{"formula": "KAgF5", "case": "(100) film, about 13 Å thick (on the ordered crystal's own axes), with Cl for the outermost F", "xc": "DFT-PBEsol", "average nearest-neighbor distance [angstrom]": 2.093, "separation of the outermost nuclei along the surface normal [angstrom]": 12.70, "shortest interatomic distance between a substituted site and the remainder of the film [angstrom]": 2.256}